DFT results

crystal	symmetry	system	theory	remark	directionally averaged hole effective mass (harmonic mean) [m_0]
Al₂BiLaO₆	P4₂/mcm	-	r²SCAN+D3(BJ)	-	1.022
VTmO₄	I4₁/amd	+2% [110] uniaxial strain	r2SCAN meta-GGA	doubtful	7.955
Se₃Cl₂	P2₁/c	+2.4% uniaxial deformation along [100], cell otherwise fixed	r²SCAN+D3(BJ)	doubtful	1.734
NbTaLi₂O₆	R-3	at 5 gigapascals	DFT (PBE)	doubtful	1.753